DFT results

crystal & symmetry & system & theory & remark & result \\
\hline
Ta$_2$CAs$_2$ & No. 166 & - & vdW-DF3-opt2 & - & formation energy per atom -0.37 eV atom⁻¹ \\
K$_2$Zn$_3$SnTe$_6$ & No. 15 & temperature: 300 & Boltzmann equation in PET-MAD, on a structure that the potential relaxed and DFT didn't & - & average phonon broadening relative to mode frequency at 300 K from the BTE with a machine-learning force field 19.17 % \\
K$_4$Ba$_3$Bi$_7$O$_{21}$ & No. 123 & - & r2SCAN+rVV10 & - & minimum plasma energy over polarizations 3.30 eV; ratio of the second-largest to the largest principal plasma energy 1; flat-surface solar absorptance 62 %; daylight transmittance at a film thickness of 200 nm 8 %; plasmonic quality factor −ε$_1$/ε$_2$ at 555 nm 0.00; reflectivity R(λ = 555 nm) 11 % \\
LiAlWSiN$_4$ & No. 160 & temperature: 300 & Boltzmann equation in r2SCAN & - & isotropic average of the lattice thermal conductivity at 300 K at the r2SCAN level 104.2 W/(m K); mean relative phonon linewidth at 300 K (BTE, r2SCAN) 0.30 %; r2SCAN BTE coherent share of κ$_{lat}$ at 300 K 0.18 % \\
K2TlP7 & Cc & (001) surface & r2SCAN+rVV10 & - & surface energy γ 0.28 J m-2 \\
NaBaTa$_2$O$_5$N & No. 99 & - & r²SCAN & - & calculated density 7.78 g cm⁻³; E$_{compound}$ − E$_{competing}$ phases 46 meV/atom; atomization energy per atom 6.53 eV atom⁻¹ \\
CuTeSeI & P21/c & temperature: 600, bands: hse06, carriers: holes, doping: 19 & perturbation theory (r2SCAN) & - & electronic dielectric constant supplied to AMSET 9.4 \\
ZrNb$_2$C$_3$ & No. 164 & - & isotropic Eliashberg theory in r2SCAN & - & superconducting transition temperature from isotropic Eliashberg theory 8.3 K \\
CoScTe & No. 216 & (110) facet, spin-unpolarized & r²SCAN & - & surface energy γ 1.26 J m-2 \\
Ir$_6$Bi$_5$S$_2$ & No. 166 & - & r²SCAN & - & formation energy per atom 0.11 eV atom⁻¹ \\
Pb3Bi2Te6 & P3112 & - & r2SCAN+rVV10 & without LO-TO splitting & highest-frequency Γ mode without LO–TO splitting 129 cm-1 \\
PtAu$_2$Al$_6$ & No. 164 & - & r²SCAN & - & atomic volume 17.8 Å³ per atom \\
Y$_4$C$_7$ & No. 14 & - & r²SCAN & - & magnetization M 0.00 Bohr magnetons per atom \\
In$_3$Sn & No. 221 & - & r²SCAN & - & calculated density 7.24 g cm⁻³; atomization energy per atom 2.55 eV atom⁻¹; density of states at the Fermi energy 0.48 per eV per atom \\
B3 magnesium selenide & - & temperature: 300, mass of: Se, mass: 32.1 & Boltzmann equation in r2SCAN, with Se's mass set to 32.1 & - & wave-like tunneling fraction of the lattice thermal conductivity at 300 K from the Boltzmann transport equation in r2SCAN with the mass of one element altered 0.76 %; four-phonon contribution to the total scattering rate of heat-carrying phonons at 300 K with one element's mass modified (BTE, r2SCAN) 12.6 %; κ-weighted median phonon MFP at 300 K with mass substitution on one element (Boltzmann transport, r2SCAN meta-GGA) 69.1 nm; κ$_{ph}$,a (300 K, r2SCAN BTE, modified mass for one atomic species) 30.96 W/(m K); b-direction κ$_{ph}$ at 300 K from the Peierls–Boltzmann equation at the r²SCAN level, with one element assigned a different atomic mass 30.96 W/(m K); κ$_{ph}$ ∥ c (300 K, phonon BTE, DFT-r2SCAN, modified mass for one element) 30.96 W/(m K) \\
LiFe$_2$AlRh$_2$O$_8$ & No. 96 & - & r2SCAN+U & - & maximum on-site magnetic moment 3.75 Bohr magnetons; magnetic polarization J 0.00 T; ferromagnetic stabilization energy relative to the lowest competing magnetic order -18 meV per magnetic atom \\